Q: What does BEEF-vdW give for a cadmium substitutional on aluminum (site 2 of 2) in Ga2Al3N5 (space group Imm2, orthorhombic) (sublattice concentration 1/15)?
A: The net spin moment of the cell is 0.998 μB and the largest spin moment on one atom is 0.124 μB.

Q: What does HSE06 give for CaMg2SbAs (space group P3m1)?
A: The lattice constant a is 4.506 Å, the lattice constant c is 7.350 Å, the density is 3.667 g/cm³, the mean distance to the nearest neighbour is 2.809 Å and the mean distance from Sb to its 4 nearest neighbours is 2.821 Å.

Task: estimate the r2SCAN+rVV10 result for the (010) surface of La3Ni2Si3 (space group Cmcm) (10.9 Å film).
Answer: work function 3.10 eV

Task: estimate the PBEsol result for a hafnium substitutional on zirconium in Zr2Ir3PtSi4 (space group C222, orthorhombic) (sublattice concentration 1/6).
Answer: substitution energy 0.42 eV

Task: estimate the HSE12s result for FeCo3Ga2(110) (space group P4/mmm, tetragonal) (d_slab = 8.0 Å) (remark: doubtful).
Answer: work function 4.36 eV

Task: estimate the PBEsol result for Mn3Ge(0001) (space group P6_3/mmc, hexagonal) (d_slab = 6.2 Å) (remark: doubtful).
Answer: mean distance to the nearest neighbour 2.462 Å, distance between the film's outermost nuclei 4.595 Å and shortest distance between two atoms 2.423 Å

Q: What does HSEsol give for ScPdCuSn(110) (space group F-43m, cubic) (d_slab = 4.5 Å)?
A: The density of states within about 0.2 eV of the Fermi level is 0.351 states/eV per atom.

Task: estimate the r2SCAN result for a selenium substitutional on sulfur (site 1 of 3) in GeS2 (space group Fdd2, orthorhombic) (sublattice concentration 1/24).
Answer: calculated widest gap near the Fermi level 2.721 eV and calculated gap between filled and empty levels 2.721 eV
When undoped GeS2 (phase not stated) is measured, the band gap is 3.4 eV.